Compound  Symmetry  Case  Functional  Result  experiment
alpha-germanium  -  -  DFT-PBEsol  B$_{0}$ 67 GPa  bulk modulus = 77.2 GPa
ErNbMo$_{4}$  F$\bar{4}$3m, cubic  -2% uniaxial strain along [110]  SevenNet-l3i5 (machine-learned potential)  strain energy per atom 2.160 meV/atom; σ$_{uniaxial}$ (tensile > 0) -1.893 GPa  -